Computed values

Calculations on an O atom (bonded to 1 In and 2 Zn; 3.83 Å from the defect) at interstitial H (charge +1; as a hydroxyl; nearest metals Ga at 2.5 Å, In at 2.7 Å, In at 2.7 Å, In at 2.8 Å and Zn at 3.1 Å) in amorphous InGaZnO4 with a low mass density of 5.53 g cm⁻³ with LAK on r²SCAN geometries (remark: such values missed their lab check; a learned potential made the glass) yield a quadrupole coupling C_Q of ¹⁷O of 4.21 MHz.